First-principles data

At the r²SCAN level, an In atom (bonded to 6 O at 2.06 to 2.53 Å) in amorphous indium gallium oxide with an atomic In:Ga ratio of 2:1 (defect-free, quenched sample 3) (remark: such values missed their lab check, which had only other elements; a learned potential made the glass; the sign means little, as η is near 1) shows a C_Q (e²qQ/h) of ¹¹⁵In of -176 MHz and an asymmetry ηQ of the quadrupole coupling tensor of 0.98.
At the LAK on r2SCAN geometries level, an In atom (neighbours O at 2.03, 2.07, 2.20 and 2.21 Å; H at 1.86 Å; nearest metal Ga at 3.10 Å; 1.86 Å from the defect) at interstitial H (charge -1; as H on metal; nearest metals In at 1.9 Å, In at 2.2 Å, In at 2.7 Å, In at 2.8 Å and Ga at 2.9 Å) in amorphous In-Ga-Zn oxide (In:Ga:Zn = 3:2:1) (remark: such values missed their lab check, which had only other elements; a learned potential made the glass; usually not the lowest form at this charge; the sign means little, as η is near 1) shows a C_Q (e²qQ/h) of ¹¹⁵In of 236 MHz and an asymmetry ηQ of the quadrupole coupling tensor of 0.94.
At the HSE06 on r2SCAN geometries level, an In atom (bonded to 5 O; 2.23 Å from the defect) at an O vacancy holding two H (charge +2; as one H on metal and a hydroxyl; the missing O was bonded to 1 In and 2 Zn; nearest metals Zn at 1.9 Å, Zn at 2.0 Å, In at 2.2 Å, Zn at 2.7 Å and Zn at 3.1 Å) in In-Ga-Zn oxide (amorphous, 5:1:6 metal atomic ratio) (remark: such values missed their lab check, which had only other elements; a learned potential made the glass) shows a C_Q (e²qQ/h) of ¹¹⁵In of -335 MHz.
At the r²SCAN level, an In atom (bonded to 5 O; to 4 O without the defect; 3.94 Å from the defect) at an O vacancy with one H 3.7 Å away (charge -1; as H on metal; the missing O was bonded to 1 In and 2 Zn; the metals nearest to the vacant site are In at 1.7 Å, Zn at 1.8 Å, Zn at 1.9 Å, Zn at 2.5 Å and Zn at 3.2 Å) in amorphous InGaZnO4 of low density (5.24 g/cm³) (remark: such values missed their lab check, which had only other elements; a learned potential made the glass; metals trap two of the electrons, and in HSE06 such forms are almost never as stable as charge +1; the sign means little, as η is near 1) shows a C_Q (e²qQ/h) of ¹¹⁵In of -191 MHz and an asymmetry ηQ of the quadrupole coupling tensor of 0.91.
At the r²SCAN level, an In atom (bonded to 5 O; 2.68 Å from the defect) (the lower in coupling of 2 such) at interstitial H (charge -1; as a hydroxyl; nearest metals Zn at 2.5 Å, Zn at 2.6 Å, Zn at 2.6 Å, In at 2.7 Å and In at 2.7 Å) in amorphous In-Zn oxide (In:Zn = 1:2) (remark: such values missed their lab check, which had only other elements; a learned potential made the glass; it may ionize in a larger cell; metals trap two of the electrons, and in HSE06 such forms are almost never as stable as charge +1; includes a lasting rearrangement of the glass) shows a C_Q (e²qQ/h) of ¹¹⁵In of 246 MHz and an asymmetry ηQ of the quadrupole coupling tensor of 0.65.
At the LAK on r2SCAN geometries level, an In atom (bonded to 5 O; 3.58 Å from the defect) at an O vacancy holding one H (charge +1; as H on metal; the missing O was bonded to 2 In and 1 Ga; nearest metals Ga at 1.7 Å, In at 2.2 Å, In at 2.3 Å, In at 3.6 Å and In at 3.7 Å) in amorphous indium gallium oxide with an atomic In:Ga ratio of 1:1 (remark: such values missed their lab check, which had only other elements; a learned potential made the glass) shows a C_Q (e²qQ/h) of ¹¹⁵In of 142 MHz.
According to HSE06 on r2SCAN geometries, an In atom (bonded to 5 O; 2.74 Å from the defect) at an O vacancy holding two H (charge +2; as one H on metal and a hydroxyl; the missing O was bonded to 3 In; nearest metals In at 2.0 Å, In at 2.1 Å, In at 2.3 Å, Zn at 3.4 Å and In at 3.6 Å) in amorphous In-Zn oxide (In:Zn = 5:1) (remark: such values missed their lab check, which had only other elements; a learned potential made the glass) has a C_Q (e²qQ/h) of ¹¹⁵In of -141 MHz.
According to r²SCAN, an In atom (with a share of the trapped electrons; neighbours O at 2.16, 2.16, 2.26, 2.37 and 2.58 Å; nearest metal In at 2.86 Å; 3.84 Å from the defect) at interstitial H (charge -1; as a hydroxyl; nearest metals In at 2.4 Å, In at 2.5 Å, In at 2.7 Å, In at 2.9 Å and In at 2.9 Å) in amorphous form of In2O3 (remark: such values missed their lab check, which had only other elements; a learned potential made the glass; it may ionize in a larger cell; metals trap two of the electrons, and in HSE06 such forms are almost never as stable as charge +1; includes a lasting rearrangement of the glass) has a C_Q (e²qQ/h) of ¹¹⁵In of 221 MHz and an asymmetry ηQ of the quadrupole coupling tensor of 0.19.
According to r²SCAN, an In atom (bonded to 5 O at 2.05 to 2.28 Å) in amorphous indium zinc oxide with an atomic In:Zn ratio of 2:1 (defect-free, quenched sample 5) (remark: such values missed their lab check, which had only other elements; a learned potential made the glass) has a C_Q (e²qQ/h) of ¹¹⁵In of -253 MHz and an asymmetry ηQ of the quadrupole coupling tensor of 0.14.
At the LAK on r2SCAN geometries level, an In atom (neighbours O at 2.11, 2.14, 2.18, 2.18, 2.43 and 2.58 Å; nearest metal Zn at 3.20 Å; 2.19 Å from the defect) at an O vacancy (charge +2; the missing O was bonded to 3 In and 1 Zn; nearest metals In at 2.2 Å, Zn at 2.4 Å, In at 2.4 Å, In at 2.5 Å and Zn at 2.8 Å) in In-Ga-Zn oxide (amorphous, 2:1:3 metal atomic ratio) (remark: such values missed their lab check, which had only other elements; a learned potential made the glass) shows a C_Q (e²qQ/h) of ¹¹⁵In of 118 MHz and an asymmetry ηQ of the quadrupole coupling tensor of 0.53.
At the r²SCAN level, an In atom (bonded to 6 O; 3.11 Å from the defect) at an O vacancy holding two H (charge +2; as one H on metal and a hydroxyl; the missing O was bonded to 3 In and 1 Zn; nearest metals In at 2.1 Å, In at 2.2 Å, Zn at 2.7 Å, In at 2.7 Å and Zn at 2.9 Å) in In-Ga-Zn oxide (amorphous, 3:1:1 metal atomic ratio) (remark: such values missed their lab check, which had only other elements; a learned potential made the glass) shows a C_Q (e²qQ/h) of ¹¹⁵In of -140 MHz and an asymmetry ηQ of the quadrupole coupling tensor of 0.89.
At the LAK on r2SCAN geometries level, an In atom (bonded to 5 O; 3.75 Å from the defect) at interstitial H (charge -1; as a hydroxyl; nearest metals Ga at 2.7 Å, Ga at 2.7 Å, In at 2.8 Å, In at 2.8 Å and Ga at 3.2 Å) in amorphous In-Ga oxide (In:Ga = 3:1) (remark: such values missed their lab check, which had only other elements; a learned potential made the glass; metals trap two of the electrons, and in HSE06 such forms are almost never as stable as charge +1; includes a lasting rearrangement of the glass; the sign means little, as η is near 1) shows a C_Q (e²qQ/h) of ¹¹⁵In of 273 MHz.
According to HSE06 on r2SCAN geometries, an In atom (bonded to 5 O; 3.01 Å from the defect) at an O vacancy holding one H (charge -1; as H on metal; the missing O was bonded to 1 Ga and 2 Zn; nearest metals Zn at 1.6 Å, Ga at 1.7 Å, Zn at 2.1 Å, Zn at 3.2 Å and Ga at 3.3 Å) in In-Ga-Zn oxide (amorphous, 1:1:2 metal atomic ratio) (remark: such values missed their lab check, which had only other elements; a learned potential made the glass; it may ionize in a larger cell; metals trap two of the electrons, and in HSE06 such forms are almost never as stable as charge +1) has a C_Q (e²qQ/h) of ¹¹⁵In of -115 MHz.
At the r²SCAN level, an In atom (bonded to 6 O at 2.14 to 2.31 Å) (the higher in coupling of 2 such) in amorphous In-Ga-Zn oxide (In:Ga:Zn = 10:1:1) (defect-free, quenched sample 7) (remark: such values missed their lab check, which had only other elements; a learned potential made the glass) shows a C_Q (e²qQ/h) of ¹¹⁵In of 247 MHz and an asymmetry ηQ of the quadrupole coupling tensor of 0.07.
At the r²SCAN level, an In atom (bonded to 6 O at 2.08 to 2.33 Å) in amorphous In-Ga oxide (In:Ga = 1:5) (defect-free, quenched sample 5) (remark: such values missed their lab check, which had only other elements; a learned potential made the glass) shows a C_Q (e²qQ/h) of ¹¹⁵In of -162 MHz and an asymmetry ηQ of the quadrupole coupling tensor of 0.33.
According to r²SCAN, an In atom (bonded to 5 O; 3.23 Å from the defect) at an O vacancy (charge +2; the missing O was bonded to 1 In, 1 Ga and 1 Zn; nearest metals Zn at 2.3 Å, In at 2.4 Å, Ga at 2.6 Å, In at 3.0 Å and In at 3.2 Å) in amorphous In-Ga-Zn oxide (In:Ga:Zn = 2:3:1) (remark: such values missed their lab check, which had only other elements; a learned potential made the glass; includes a lasting rearrangement of the glass) has a C_Q (e²qQ/h) of ¹¹⁵In of 190 MHz and an asymmetry ηQ of the quadrupole coupling tensor of 0.85.
At the r²SCAN level, an In atom (bonded to 6 O; 3.81 Å from the defect) at two interstitial H from a split H2 (charge 0; as one H on metal and a hydroxyl; the metals nearest to either H are In at 1.8 Å, In at 2.6 Å, In at 2.6 Å, In at 2.6 Å and In at 2.7 Å) in In-Ga-Zn oxide (amorphous, 4:1:1 metal atomic ratio) (remark: such values missed their lab check, which had only other elements; a learned potential made the glass) shows a C_Q (e²qQ/h) of ¹¹⁵In of -114 MHz and an asymmetry ηQ of the quadrupole coupling tensor of 0.43.
According to HSE06 on r2SCAN geometries, an In atom (bonded to 5 O; 3.68 Å from the defect) at an O vacancy holding two H (charge 0; as two H on metals; the missing O was bonded to 2 In and 2 Zn; nearest metals Zn at 2.0 Å, In at 2.1 Å, Zn at 2.5 Å, In at 2.7 Å and In at 3.4 Å) in amorphous indium zinc oxide with an atomic In:Zn ratio of 1:1 (remark: such values missed their lab check, which had only other elements; a learned potential made the glass; the structure isn't a minimum in HSE06) has a C_Q (e²qQ/h) of ¹¹⁵In of 133 MHz.
At the r²SCAN level, an In atom (bonded to 6 O; 3.96 Å from the defect) at two interstitial H from a split H2 (charge 0; as one H on metal and a hydroxyl; the metals nearest to either H are Zn at 1.6 Å, In at 2.7 Å, In at 2.8 Å, Zn at 2.8 Å and In at 3.1 Å) in amorphous In-Ga-Zn oxide (In:Ga:Zn = 2:1:2) (remark: such values missed their lab check, which had only other elements; a learned potential made the glass) shows a C_Q (e²qQ/h) of ¹¹⁵In of -166 MHz and an asymmetry ηQ of the quadrupole coupling tensor of 0.24.
At the LAK on r2SCAN geometries level, an In atom (bonded to 5 O; 3.71 Å from the defect) at an O vacancy holding one H (charge +1; as H on metal; the missing O was bonded to 2 In and 1 Ga; nearest metals Ga at 1.9 Å, In at 2.3 Å, In at 2.3 Å, Zn at 3.0 Å and In at 3.7 Å) in In-Ga-Zn oxide (amorphous, 1:2:1 metal atomic ratio) (remark: such values missed their lab check, which had only other elements; a learned potential made the glass) shows a C_Q (e²qQ/h) of ¹¹⁵In of -178 MHz.
According to r²SCAN, an In atom (bonded to 6 O; to 5 O without the defect; 3.98 Å from the defect) at an O vacancy (charge +2; the missing O was bonded to 1 In and 2 Ga; nearest metals In at 2.1 Å, Ga at 2.2 Å, Ga at 2.4 Å, Ga at 3.0 Å and Ga at 3.7 Å) in amorphous indium gallium oxide with an atomic In:Ga ratio of 1:2 (remark: such values missed their lab check, which had only other elements; a learned potential made the glass; includes a lasting rearrangement of the glass) has a C_Q (e²qQ/h) of ¹¹⁵In of -200 MHz and an asymmetry ηQ of the quadrupole coupling tensor of 0.72.